Compound  System  Theory  Remark  ⁶⁹Ga isotropic hyperfine coupling [MHz]  Axial hyperfine coupling constant b of ⁶⁹Ga (with A∥ = a + 2b) [MHz]
wurtzite GaN  P_N–Fe_Ga, charge 0, spin 5/2, about C3v symmetry, nucleus: Ga with 4 N at 1.96 to 1.97 Å, 5.54 Å from the atom with the most spin  PBEsol on HSE06 geometries  the isotropic part lacks core polarization  -2.83  0.17